pristine (100) surface of TiN, reaction MoCl5 → MoCl4* + Cl* at a full inhibitor layer of phenol (bound by phenol → C6H5O* + ½ H2; 5.6 per nm²), supercell area 1.78 nm², p_gas = 10 Pa; transition-state theory on r2SCAN+rVV10 (remark: not checked against measurements; from a constrained structure, not a true saddle; the top may be a constrained point on the way into the layer; with estimated vibrations); log10 of the fraction of impinging molecules that react at 400 °C: -33.0